1. Si(110) covered with hydrogen except at the reacting site, band of the antisymmetric Ge-H stretch of GeH3 bonded to Si (2 modes per cell) at the reacting site after the step Ge2H6(g) → GeH3* + GeH3* (at two top atoms that face each other across a trough (bare Si and bare Si)), 1.3 nm² cell: rev-vdW-DF2 (remark: the product may have lower forms) intensity-weighted ⟨ν̃_harm⟩ 2086 cm⁻¹
2. InGaZnO4 (amorphous, surface OH: 6.9 nm⁻²), band of the antisymmetric C-H stretch of CH3 bonded to Ga (2 modes per cell) at the reacting site after the step O-GaMe2* + H2O → O-GaMe(OH)* + CH4 (earlier: GaMe3 binds at O-H and loses Me as CH4), 1.2 nm² cell: GGA-PBEsol (remark: such values missed their lab check in r2SCAN+rVV10; one small patch, and a learned potential made the glass; the product may have lower forms) intensity-weighted ⟨ν̃_harm⟩ 3068 cm⁻¹
3. α-cristobalite SiO2(101) slab bearing 4.9 single silanols (≡Si-OH) per square nanometer of surface, band of the O-H stretch of OH bonded to Si (one mode per cell) at the reacting site after the step O-H* + SiMe3(NMe2) → O-SiMe3* + HNMe2, 1.6 nm² cell: GGA-PBEsol (remark: such values missed their lab check in r2SCAN+rVV10; the product may have lower forms) harmonic vibrational wavenumber ν̃ 3713 cm⁻¹
4. wurtzite GaN, Zn_Ga-Si_Ga associate, charge 0, C1 symmetry, local vibrational mode: the 3rd highest of 8, mainly a stretch of N-Si: RPBE at r²SCAN's lattice (remark: may lie within the host's longitudinal optical band) ω_harm 764 cm⁻¹
5. β-Si3N4(0001) with NH2 and NH coverages of 6.0 and 6.0 nm⁻², band of the less bonded N-H stretch of hydrogen-bonded NH2 bonded to Hf and Si (one mode per cell) at the reacting site after the step N-H* + HfI4 → N-HfI3* + HI, 1.5 nm² cell: r²SCAN+rVV10 (remark: such values missed their lab check in r2SCAN+rVV10; the product may have lower forms) harmonic vibrational wavenumber ν̃ 3408 cm⁻¹, harmonic wavenumber with deuterium substituted for hydrogen 2494 cm⁻¹
6. hydroxylated m-HfO2(-111) with 2.3 terminal and 2.3 bridging OH groups per nm², loss peak (mostly the O-H stretch of hydrogen-bonded OH bonded to two Hf) in the infrared difference spectrum (after less before, reacting groups only, field normal to the surface, 20 cm-1 line width) of the step O-H* + SiH3(NSi2H6) → O-SiH3* + disilazane, 1.3 nm² cell: r²SCAN+rVV10 (remark: such values missed their lab check in r2SCAN+rVV10; the product may have lower forms) harmonic vibrational wavenumber ν̃ 3110 cm⁻¹
7. clean Ru(0001), band of the up-and-down vibration of H bonded to three Ru (one mode per cell) at the reacting site after the step RuCp2 → C10H9Ru* + H* (RuCp2 dissociates at a C-H bond of a ring), 1.0 nm² cell: rev-vdW-DF2 (remark: such values missed their lab check in r2SCAN+rVV10; the product may have lower forms) harmonic vibrational wavenumber ν̃ 1149 cm⁻¹
8. bare Ir(111), band of the umbrella of CH3 bonded to C (one mode per cell) at the reacting site after the step Ru(EtCp)2 → C14H17Ru* + H* (Ru(EtCp)2 dissociates at a C-H bond of an ethyl's CH3), 1.0 nm² cell: r²SCAN+rVV10 (remark: such values missed their lab check in r2SCAN+rVV10; the product may have lower forms) harmonic vibrational wavenumber ν̃ 1377 cm⁻¹
9. CuAu-I ordered In0.5Ga0.5As, Zn_Ga-Si_In associate, In and Ga in alternate (001) planes (the real alloy is mostly random), charge 0, C1 symmetry, local vibrational mode: the 2nd highest of 3: RPBE at r²SCAN's lattice harmonic vibrational frequency (64-site supercell, single k-point) 358 cm⁻¹
10. clean Pt(111), band of the antisymmetric Mo-Cl stretch of Cl bonded to Mo (one mode per cell) at the reacting site after the step MoO2Cl2 → MoOCl2* + O*, 1.1 nm² cell: r²SCAN+rVV10 (remark: such values missed their lab check in r2SCAN+rVV10; the product may have lower forms) harmonic vibrational wavenumber ν̃ 380 cm⁻¹
11. 2H-MoS2 (P63/mmc), F on S's site next to O on S's site, 2H polytype, at the measured lattice, charge +1, C3v symmetry, local vibrational mode: the 3rd highest of 3, mostly of atoms other than the defect's O and F, in a phonon gap: GGA-PBEsol (remark: its lab check passed, but had no case like this) ω_harm 252 cm⁻¹
12. HfZrO4 (Pc), C on O's site next to Ti on Hf's site, polar orthorhombic phase, Hf and Zr in alternate (001) planes, charge -2, at a 4-fold site of O, C1 symmetry, local vibrational mode: the only one, mainly a stretch of Ti-C: RPBE at r²SCAN's lattice (remark: its lab check passed, but had no case like this) ω_harm 859 cm⁻¹